GGA-PBEsol predicts that W substituting for Ru at the Σ3 (111)[1-10] symmetric tilt grain boundary in CsCl-type RuAl (1.62 solute atoms per nm²) (remark: not checked against measurements) has a segregation energy relative to the equivalent site in bulk RuAl (negative if bound), most stable site of -0.80 eV.